Simulation summary

AuPO4 [I-4] (on the lattice of AuAsO4) was studied in hybrid DFT (HSE06), where its computed min. direct gap equals 3.244 eV.

Within DFT (LDA), rhombohedral AgF2Rb [R-3m] is found to have a computed min. direct gap of 3.516 eV.

monoclinic Al2As4Ba2Ca [C2/m] was studied in DFT (r2SCAN), where its computed min. direct gap equals 0.671 eV.

CdMgSSe [P3m1] was studied in HISS, where its computed min. direct gap equals 2.715 eV.